{"formula": "orthorhombic N2 S1 Sr4", "sg": "Cmcm", "case": "at 300 kelvin", "xc": "DFT (r2SCAN)", "phonon frequency below which 50% of the heat is carried for a grain size of 100 nm [1/cm]": 68, "phonon frequency below which 90% of the heat is carried for a grain size of 100 nm [1/cm]": 219}
{"formula": "orthorhombic Mg1 Mn1 O4 Sn1", "sg": "Imma", "case": "at 600 kelvin", "xc": "r2SCAN+U", "phonon frequency below which 50% of the heat is carried for a grain size of 100 nm [1/cm]": 82, "phonon frequency below which 90% of the heat is carried for a grain size of 100 nm [1/cm]": 250}
{"formula": "orthorhombic Ca3 In1 N3", "sg": "Cmcm", "case": "at 300 kelvin", "xc": "DFT (r2SCAN)", "phonon frequency below which 50% of the heat is carried for a grain size of 100 nm [1/cm]": 80, "phonon frequency below which 90% of the heat is carried for a grain size of 100 nm [1/cm]": 286}
{"formula": "rhombohedral Al1 Bi2 Cr1 O6", "sg": "R3", "case": "at 600 kelvin", "xc": "r2SCAN+U", "phonon frequency below which 50% of the heat is carried for a grain size of 100 nm [1/cm]": 58, "phonon frequency below which 90% of the heat is carried for a grain size of 100 nm [1/cm]": 287}
{"formula": "rhombohedral Al1 P1 Se1 Zn1", "sg": "R3m", "case": "at 600 kelvin", "xc": "DFT (r2SCAN)", "phonon frequency below which 50% of the heat is carried for a grain size of 100 nm [1/cm]": 85, "phonon frequency below which 90% of the heat is carried for a grain size of 100 nm [1/cm]": 225}
{"formula": "monoclinic Fe1 S5 U2", "sg": "C2/c", "case": "at 600 kelvin", "xc": "DFT (r2SCAN)", "phonon frequency below which 50% of the heat is carried for a grain size of 100 nm [1/cm]": 42, "phonon frequency below which 90% of the heat is carried for a grain size of 100 nm [1/cm]": 119}
{"formula": "orthorhombic Cr1 In2 S4", "sg": "Imma", "case": "at 300 kelvin", "xc": "DFT (r2SCAN)", "phonon frequency below which 50% of the heat is carried for a grain size of 100 nm [1/cm]": 51, "phonon frequency below which 90% of the heat is carried for a grain size of 100 nm [1/cm]": 155}
{"formula": "orthorhombic Ba1 Mg1 O7 Te2", "sg": "Ama2", "case": "at 300 kelvin", "xc": "DFT (r2SCAN)", "phonon frequency below which 50% of the heat is carried for a grain size of 100 nm [1/cm]": 67, "phonon frequency below which 90% of the heat is carried for a grain size of 100 nm [1/cm]": 292}
{"formula": "orthorhombic Ca2 Mg1 Sb2", "sg": "Cmc2_1", "case": "at 600 kelvin", "xc": "r2SCAN+rVV10", "phonon frequency below which 50% of the heat is carried for a grain size of 100 nm [1/cm]": 45, "phonon frequency below which 90% of the heat is carried for a grain size of 100 nm [1/cm]": 107}
{"formula": "orthorhombic rubidium cadmium trichloride (RbCdCl3)", "sg": "Pnma", "case": "at 300 kelvin", "xc": "r2SCAN+rVV10", "phonon frequency below which 50% of the heat is carried for a grain size of 100 nm [1/cm]": 35, "phonon frequency below which 90% of the heat is carried for a grain size of 100 nm [1/cm]": 90}
{"formula": "orthorhombic dibarium silicide (Ba2Si)", "sg": "Pnma", "case": "at 600 kelvin", "xc": "DFT (r2SCAN)", "phonon frequency below which 50% of the heat is carried for a grain size of 100 nm [1/cm]": 34, "phonon frequency below which 90% of the heat is carried for a grain size of 100 nm [1/cm]": 91}
{"formula": "orthorhombic Be1 Cd3 O4", "sg": "Pmn2_1", "case": "at 600 kelvin", "xc": "DFT (r2SCAN)", "phonon frequency below which 50% of the heat is carried for a grain size of 100 nm [1/cm]": 53, "phonon frequency below which 90% of the heat is carried for a grain size of 100 nm [1/cm]": 131}
{"formula": "monoclinic Ge2 S2 Te1", "sg": "Cc", "case": "at 300 kelvin", "xc": "r2SCAN+rVV10", "phonon frequency below which 50% of the heat is carried for a grain size of 100 nm [1/cm]": 26, "phonon frequency below which 90% of the heat is carried for a grain size of 100 nm [1/cm]": 109}
{"formula": "rhombohedral Na6 O6 W1", "sg": "R-3", "case": "at 300 kelvin", "xc": "DFT (r2SCAN)", "phonon frequency below which 50% of the heat is carried for a grain size of 100 nm [1/cm]": 74, "phonon frequency below which 90% of the heat is carried for a grain size of 100 nm [1/cm]": 236}
{"formula": "hexagonal Al1 Ce3 Mg1 S7", "sg": "P6_3", "case": "at 300 kelvin", "xc": "DFT (r2SCAN)", "phonon frequency below which 50% of the heat is carried for a grain size of 100 nm [1/cm]": 47, "phonon frequency below which 90% of the heat is carried for a grain size of 100 nm [1/cm]": 166}
{"formula": "defect spinel Zn2Ti3O8", "case": "at 600 kelvin", "xc": "DFT (r2SCAN)", "phonon frequency below which 50% of the heat is carried for a grain size of 100 nm [1/cm]": 56, "phonon frequency below which 90% of the heat is carried for a grain size of 100 nm [1/cm]": 115}
{"formula": "trigonal strontium niobium gallium silicate (Sr3Ga3NbSi2O14)", "sg": "P321", "case": "at 300 kelvin", "xc": "DFT (r2SCAN)", "phonon frequency below which 50% of the heat is carried for a grain size of 100 nm [1/cm]": 62, "phonon frequency below which 90% of the heat is carried for a grain size of 100 nm [1/cm]": 265}
{"formula": "rhombohedral Al1 B2 O6 Sc1", "sg": "R-3", "case": "at 600 kelvin", "xc": "DFT (r2SCAN)", "phonon frequency below which 50% of the heat is carried for a grain size of 100 nm [1/cm]": 160, "phonon frequency below which 90% of the heat is carried for a grain size of 100 nm [1/cm]": 378}
{"formula": "tetragonal Hf2 Ni1 Ru1 Sb2", "sg": "I-42d", "case": "at 600 kelvin", "xc": "DFT (r2SCAN)", "phonon frequency below which 50% of the heat is carried for a grain size of 100 nm [1/cm]": 73, "phonon frequency below which 90% of the heat is carried for a grain size of 100 nm [1/cm]": 153}
{"formula": "La3YSc4O12", "sg": "Pm", "case": "at 600 K", "xc": "DFT (r2SCAN)", "phonon frequency below which 50% of the heat is carried for a grain size of 100 nm [1/cm]": 63, "phonon frequency below which 90% of the heat is carried for a grain size of 100 nm [1/cm]": 298}
{"formula": "trigonal F6 Na1 Ni1 Tl1", "sg": "P-31c", "case": "at 300 kelvin", "xc": "r2SCAN+U", "phonon frequency below which 50% of the heat is carried for a grain size of 100 nm [1/cm]": 56, "phonon frequency below which 90% of the heat is carried for a grain size of 100 nm [1/cm]": 172}
{"formula": "monoclinic As1 O4 Zr1", "sg": "Cm", "case": "at 600 kelvin", "xc": "DFT (r2SCAN)", "phonon frequency below which 50% of the heat is carried for a grain size of 100 nm [1/cm]": 69, "phonon frequency below which 90% of the heat is carried for a grain size of 100 nm [1/cm]": 304}
{"formula": "monoclinic Cr2 Hf1 S4", "sg": "C2/m", "case": "at 300 kelvin", "xc": "DFT (r2SCAN)", "phonon frequency below which 50% of the heat is carried for a grain size of 100 nm [1/cm]": 63, "phonon frequency below which 90% of the heat is carried for a grain size of 100 nm [1/cm]": 150}
{"formula": "ε-silver vanadium oxide", "case": "at 300 kelvin", "xc": "DFT (r2SCAN)", "phonon frequency below which 50% of the heat is carried for a grain size of 100 nm [1/cm]": 132, "phonon frequency below which 90% of the heat is carried for a grain size of 100 nm [1/cm]": 546}